DFT results

Sr5P4 (No. 64) was studied in HSE06 + spin-orbit coupling, where its ratio of a-axis electrical conductivity to relaxation time at 900 K without doping equals 6.9e-05 ×10¹⁸ per Ω m s, its intrinsic σ/τ along b at 900 K equals 0.0021 ×10¹⁸ per Ω m s and its c-axis electrical conductivity per relaxation time σ/τ of the undoped material at 900 K equals 0.0030 ×10¹⁸ per Ω m s.